Calculated properties

| formula | symmetry | case | method | result | measured |
|---|---|---|---|---|---|
| Sm2ZrS5 | No. 62 | - | DFT (r2SCAN) | density 5.43 g/cm³; energy above competing phases -37 meV/atom | - |
| YCuGe | No. 194 | - | DFT (r2SCAN) | density 6.52 g/cm³; energy above competing phases -60 meV/atom; cohesive energy 4.73 eV/atom; states at Fermi level 0.31 per eV per atom | - |
| ScTaO4 | Pnc2 | no spin | DFT (r2SCAN) | density 6.89 g/cm³; cohesive energy 7.33 eV/atom | - |
| BaBiRuO5 | C2/c | - | DFT (r2SCAN) | density 7.46 g/cm³; cohesive energy 4.73 eV/atom | - |
| TiMn4Co10Ge5 | No. 87 | - | DFT (r2SCAN) | density 8.70 g/cm³; energy above competing phases -3 meV/atom; cohesive energy 4.53 eV/atom; states at Fermi level 0.26 per eV per atom | - |
| NiMn4Fe3O8 | No. 166 | - | DFT (r2SCAN) | density 5.87 g/cm³; cohesive energy 4.91 eV/atom | - |
| GaMo4S8 | No. 216 | - | DFT-PBEsol | density 5.22 g/cm³; states at Fermi level 0.78 per eV per atom | - |
| NaGeSbO5 | No. 15 | - | DFT (r2SCAN) | density 5.00 g/cm³; energy above competing phases -18 meV/atom; cohesive energy 4.53 eV/atom | - |
| TiNiP | No. 62 | - | r2SCAN+rVV10 | density 6.23 g/cm³; energy above competing phases -114 meV/atom; cohesive energy 5.61 eV/atom; states at Fermi level 0.62 per eV per atom | - |
| ordered VI0.5Br2.5 | No. 8 | - | r2SCAN+U | density 4.22 g/cm³; energy above competing phases 11 meV/atom | - |
| MgCo2Ni2Ga3 | No. 123 | - | DFT (r2SCAN) | density 7.93 g/cm³; cohesive energy 3.85 eV/atom; states at Fermi level 0.47 per eV per atom | - |
| cubic dirubidium sulfide | - | - | r2SCAN+rVV10 | density 2.95 g/cm³; cohesive energy 2.81 eV/atom | density 2.9 g/cm³, cohesive energy 191.1 kcal/mol (experimental atomization energy per formula unit) |
| ErS2 | No. 140 | - | DFT (r2SCAN) | density 6.40 g/cm³; energy above competing phases 372 meV/atom; states at Fermi level 0.56 per eV per atom | - |
| CdPdCl6 | No. 146 | - | r2SCAN+rVV10 | density 3.68 g/cm³; energy above competing phases -30 meV/atom; cohesive energy 2.63 eV/atom | - |
| copper(II) hexafluorozirconate (CuZrF6) | No. 139 | - | DFT-PBE | density 3.28 g/cm³; energy above competing phases 2 meV/atom; cohesive energy 4.96 eV/atom | - |
| Cd3AsI3 | No. 8 | - | r2SCAN+rVV10 | density 5.10 g/cm³; cohesive energy 2.12 eV/atom | - |
| Rh2Ir2Pt2Al7 | No. 166 | - | DFT (r2SCAN) | density 10.45 g/cm³; energy above competing phases 14 meV/atom; cohesive energy 5.83 eV/atom; states at Fermi level 0.28 per eV per atom | - |
| Li3Co4MnO8 | P-1 | - | DFT (r2SCAN) | density 5.21 g/cm³; energy above competing phases 68 meV/atom; cohesive energy 4.76 eV/atom | - |
| Cs2AgAuO2 | No. 69 | - | DFT (r2SCAN) | density 6.15 g/cm³; energy above competing phases -9 meV/atom; cohesive energy 3.14 eV/atom | - |
| melilite-type Sr2CoGe2O7 | - | - | r2SCAN+U | density 4.58 g/cm³; energy above competing phases -13 meV/atom | - |
| huntite-type erbium ferroborate | No. 155 | - | r2SCAN+U | density 4.78 g/cm³; energy above competing phases 23 meV/atom | - |
| YZrCu2In | No. 136 | - | DFT (r2SCAN) | density 7.26 g/cm³; cohesive energy 4.36 eV/atom; states at Fermi level 0.38 per eV per atom | - |
| RbFeO(SO4) | No. 33 | - | DFT (r2SCAN) | density 3.64 g/cm³; energy above competing phases 50 meV/atom; cohesive energy 4.57 eV/atom | - |
| Ba4Nb2WO12 | No. 160 | - | DFT (r2SCAN) | density 6.78 g/cm³; energy above competing phases -2 meV/atom; cohesive energy 6.42 eV/atom | - |
| lead selenohypodiphosphate (Pb2P2Se6) | No. 14 | - | DFT (r2SCAN) | density 5.88 g/cm³; energy above competing phases -102 meV/atom; cohesive energy 3.17 eV/atom | density 6.14 g/cm³ |
| CaZn2P2 | No. 164 | - | DFT-PBE | density 4.00 g/cm³; energy above competing phases -114 meV/atom; cohesive energy 2.94 eV/atom | - |
| Cs2Rh2Sn3O10 | No. 12 | - | DFT (r2SCAN) | density 6.86 g/cm³; energy above competing phases -21 meV/atom; cohesive energy 4.53 eV/atom | - |
| BaPbCu2F8 | I422 | - | DFT (r2SCAN) | density 5.57 g/cm³; energy above competing phases 9 meV/atom; cohesive energy 4.25 eV/atom | - |
| MnMo2O4 | No. 141 | - | r2SCAN+U | density 5.87 g/cm³; energy above competing phases -39 meV/atom | - |
| Rb2TlSbCl6 | No. 225 | - | DFT (r2SCAN) | density 3.30 g/cm³; cohesive energy 2.92 eV/atom | - |
| ZrTaS3 | No. 182 | - | DFT (r2SCAN) | density 6.25 g/cm³; cohesive energy 6.06 eV/atom | - |
| copper monoxide (CuO) | No. 131 | - | DFT (r2SCAN) | density 6.14 g/cm³; energy above competing phases 9 meV/atom; cohesive energy 4.11 eV/atom | CuO (C2/c): cohesive energy 744.8 kJ/mol (298.15 K, atomisation enthalpy at 298 K); CuO (monoclinic, C2/c): density 6.4 g/cm³ (298 K) |